When Na6Co2O5 (space group P42/mnm) is calculated with PBE+U, the theoretical gap between occupied and unoccupied bands at the sampled k-points (may overestimate the band gap, reported as 0 below 0.1 eV) is 1.67 eV. We ran r2SCAN on monoclinic CaLaV2O6 (space group #4) and found that its theoretical gap between occupied and unoccupied bands at the sampled k-points (may overestimate the band gap, reported as 0 below 0.1 eV) is 0.00 eV. When CaNiZnF6 (space group P-31c) is calculated with PBE+U, the theoretical gap between occupied and unoccupied bands at the sampled k-points (may overestimate the band gap, reported as 0 below 0.1 eV) is 5.12 eV. When cubic Mn3Ni20P6 (space group #225) is calculated with PBE, the theoretical gap between occupied and unoccupied bands at the sampled k-points (may overestimate the band gap, reported as 0 below 0.1 eV) is 0.00 eV. We ran r2SCAN on tetragonal Rb2Na4Fe2O5 (space group #136) and found that its theoretical gap between occupied and unoccupied bands at the sampled k-points (may overestimate the band gap, reported as 0 below 0.1 eV) is 1.94 eV. We ran PBE on orthorhombic Cr4Nb2Ge5 (space group #72) and found that its theoretical gap between occupied and unoccupied bands at the sampled k-points (may overestimate the band gap, reported as 0 below 0.1 eV) is 0.00 eV. We ran r2SCAN on monoclinic Sr2Mn3O5 (space group #12) and found that its theoretical gap between occupied and unoccupied bands at the sampled k-points (may overestimate the band gap, reported as 0 below 0.1 eV) is 0.48 eV. When SrV3O7 (space group Pmmn) is calculated with r2SCAN, the theoretical gap between occupied and unoccupied bands at the sampled k-points (may overestimate the band gap, reported as 0 below 0.1 eV) is 1.37 eV. We ran r2SCAN on rhombohedral Na4VNi3O8 (space group #166) and found that its theoretical gap between occupied and unoccupied bands at the sampled k-points (may overestimate the band gap, reported as 0 below 0.1 eV) is 0.00 eV. We ran PBE on Mn8Fe7Ni (space group Pm-3m) and found that its theoretical gap between occupied and unoccupied bands at the sampled k-points (may overestimate the band gap, reported as 0 below 0.1 eV) is 0.00 eV. We ran PBE+U on orthorhombic Ba2LaMn4O8 (space group #65) and found that its theoretical gap between occupied and unoccupied bands at the sampled k-points (may overestimate the band gap, reported as 0 below 0.1 eV) is 0.00 eV. When hexagonal Hf2Mn3CuBi3 (space group #193) is calculated with PBE, the theoretical gap between occupied and unoccupied bands at the sampled k-points (may overestimate the band gap, reported as 0 below 0.1 eV) is 0.00 eV. We ran PBE on G-phase Ta6Fe16Si7 (space group Fm-3m) and found that its theoretical gap between occupied and unoccupied bands at the sampled k-points (may overestimate the band gap, reported as 0 below 0.1 eV) is 0.00 eV. We ran PBE+U on tetragonal Sr2MnOsO6 (space group #87) and found that its theoretical gap between occupied and unoccupied bands at the sampled k-points (may overestimate the band gap, reported as 0 below 0.1 eV) is 0.00 eV. When AgVF4 (space group C2/c) is calculated with r2SCAN, the theoretical gap between occupied and unoccupied bands at the sampled k-points (may overestimate the band gap, reported as 0 below 0.1 eV) is 0.92 eV. When tetragonal K2AgFeF6 (space group #139) is calculated with r2SCAN, the theoretical gap between occupied and unoccupied bands at the sampled k-points (may overestimate the band gap, reported as 0 below 0.1 eV) is 1.33 eV.